DFT results

Calculations on an O atom (bonded to 2 In and 1 Zn; 3.76 Å from the defect) at an O vacancy (charge +2; the missing O was bonded to 1 In, 1 Ga and 1 Zn; nearest metals Zn at 1.7 Å, In at 2.3 Å, Ga at 2.3 Å, Ga at 3.3 Å and Zn at 3.5 Å) in low-density amorphous InGaZnO$_4$ (4.75 g/cm³) with r²SCAN (remark: not checked against measurements; a learned potential made the glass; without the cell's charged background, about 0.2 eV higher per unit of positive charge; with the core hole its sign may differ) yield an initial-state O 1s core-level binding energy shift relative to the O average in the defect-free film of 0.25 eV and an initial-state contribution to the O 1s binding energy shift, referenced to the same atom with no defect present of 0.16 eV.